compound & case & functional & remark & apparent barrier (transition state vs. separated reactants) [eV] \\
\hline
amorphous HfO$_{2}$ surface with an OH density of 6.7 nm⁻² & reaction O-[C4H12NSi]* + Hf(NEtMe)4 → O-Hf(NEtMe)3* + [C4H12NSi]NEtMe (Hf(NEtMe)4 = tetrakis(ethylmethylamido)hafnium) at a full inhibitor layer of bis(dimethylamino)dimethylsilane (bound by SiMe2(NMe2)2 + H* → SiC4H12N* + C2H7N; 1.7 per nm²), 1.19 nm² periodic slab model & ωB97M-V//r2SCAN+rVV10 & not checked against measurements; a higher saddle may lie on the way; from a constrained structure, not a true saddle; one patch of a glass that a learned potential made; other bonds change too; the true top may be higher & 0.75 \\